DFT results

formula  space group  case  theory  remark  result
3C-silicon carbide  -  Zn_Si, spin-polarized, total moment 3 μB at charge state +1 and 2 μB at charge state 0  DD-r²SCAN  such values missed their lab check  Franck–Condon relaxation energy in charge state +1 after a vertical transition from charge state 0 0.31 eV; Huang–Rhys factor S for relaxation in charge state +1 from the geometry of charge state 0 6.0; effective vibrational quantum ħΩ at charge +1 along the generalized coordinate Q between charge states +1 and 0 43 meV; Franck–Condon relaxation energy in charge state 0 after a vertical transition from charge state +1 0.35 eV; Huang–Rhys factor S for relaxation in charge state 0 from the geometry of charge state +1 6.4; effective vibrational quantum ħΩ at charge 0 along the generalized coordinate Q between charge states +1 and 0 47 meV
α-quartz silica  No. 154  Sn_Si-S_O pair, spin-polarized, total moment 0 μB at charge state +2 and 1 μB at charge state +1, not the lowest-energy structure but a metastable one at charge state +1  r2SCAN meta-GGA  it has rearranged away from the named sites; one charge is never the lowest (negative U); such values missed their lab check  Franck–Condon relaxation energy in charge state +2 after a vertical transition from charge state +1 1.38 eV; Franck–Condon relaxation energy in charge state +1 after a vertical transition from charge state +2 1.78 eV
magnesium oxide  -  Pt_Mg, spin-polarized, total moment 0 μB at charge state +2 and 1 μB at charge state +1  HISS  such values missed their lab check  Franck–Condon relaxation energy in charge state +2 after a vertical transition from charge state +1 1.86 eV; Huang–Rhys factor S for relaxation in charge state +2 from the geometry of charge state +1 25; effective vibrational quantum ħΩ at charge +2 along the generalized coordinate Q between charge states +2 and +1 73 meV; Franck–Condon relaxation energy in charge state +1 after a vertical transition from charge state +2 1.95 eV; Huang–Rhys factor S for relaxation in charge state +1 from the geometry of charge state +2 28; effective vibrational quantum ħΩ at charge +1 along the generalized coordinate Q between charge states +2 and +1 66 meV
tetragonal strontium titanate  -  v_Ti, spin-polarized, total moment 0 μB at charge state 0 and 1 μB at charge state -1, not the lowest-energy structure but a metastable one at charge state 0  r2SCAN meta-GGA  a lower electronic state was found; one charge is never the lowest (negative U); one charge would lose its carrier to a band; depends on the cell's size; may include a distortion of the host itself; such values missed their lab check  Franck–Condon relaxation energy in charge state 0 after a vertical transition from charge state -1 0.43 eV; Huang–Rhys factor S for relaxation in charge state 0 from the geometry of charge state -1 12; effective vibrational quantum ħΩ at charge 0 along the generalized coordinate Q between charge states 0 and -1 13 meV; Franck–Condon relaxation energy in charge state -1 after a vertical transition from charge state 0 0.56 eV; Huang–Rhys factor S for relaxation in charge state -1 from the geometry of charge state 0 18; effective vibrational quantum ħΩ at charge -1 along the generalized coordinate Q between charge states 0 and -1 18 meV
aluminum nitride  -  v_N-Si_Al pair, spin-polarized, total moment 0 μB at charge state +2 and 1 μB at charge state +1  DD-r²SCAN  the pair isn't bound at some charges; such values missed their lab check  Franck–Condon relaxation energy in charge state +2 after a vertical transition from charge state +1 0.93 eV; Huang–Rhys factor S for relaxation in charge state +2 from the geometry of charge state +1 22; effective vibrational quantum ħΩ at charge +2 along the generalized coordinate Q between charge states +2 and +1 36 meV; Franck–Condon relaxation energy in charge state +1 after a vertical transition from charge state +2 0.99 eV; Huang–Rhys factor S for relaxation in charge state +1 from the geometry of charge state +2 21; effective vibrational quantum ħΩ at charge +1 along the generalized coordinate Q between charge states +2 and +1 41 meV
β-Si3N4  P63/m  Ti on Si's site next to a vacancy of N, on the N site with 3 Si neighbours at a mean 1.73 Å, net spin 1 μB at charge 0 and 0 μB at charge -1  DD-r²SCAN  such values missed their lab check  Franck–Condon relaxation energy in charge state 0 after a vertical transition from charge state -1 0.90 eV; Huang–Rhys factor S for relaxation in charge state 0 from the geometry of charge state -1 18; effective vibrational quantum ħΩ at charge 0 along the generalized coordinate Q between charge states 0 and -1 42 meV; Franck–Condon relaxation energy in charge state -1 after a vertical transition from charge state 0 0.97 eV; Huang–Rhys factor S for relaxation in charge state -1 from the geometry of charge state 0 18; effective vibrational quantum ħΩ at charge -1 along the generalized coordinate Q between charge states 0 and -1 48 meV
gallium nitride  -  v_Ga-Ca_Ga pair, spin-polarized, total moment 2 μB at charge state +2 and 1 μB at charge state +1  r2SCAN meta-GGA  the same atoms are lower as another defect; one charge would lose its carrier to a band; from an extrapolated curve; such values missed their lab check  Franck–Condon relaxation energy in charge state +2 after a vertical transition from charge state +1 0.40 eV; Huang–Rhys factor S for relaxation in charge state +2 from the geometry of charge state +1 11
m-hafnium oxide  -  Ta_Hf-N_O pair, 4-fold Hf-coordinated O site, mean distance 2.20 Å, total magnetic moment 0 μB for q = 0 and 1 μB for q = -1  DD-r²SCAN  such values missed their lab check  Franck–Condon relaxation energy in charge state 0 after a vertical transition from charge state -1 0.91 eV; Huang–Rhys factor S for relaxation in charge state 0 from the geometry of charge state -1 16; effective vibrational quantum ħΩ at charge 0 along the generalized coordinate Q between charge states 0 and -1 50 meV; Franck–Condon relaxation energy in charge state -1 after a vertical transition from charge state 0 0.86 eV; Huang–Rhys factor S for relaxation in charge state -1 from the geometry of charge state 0 16; effective vibrational quantum ħΩ at charge -1 along the generalized coordinate Q between charge states 0 and -1 47 meV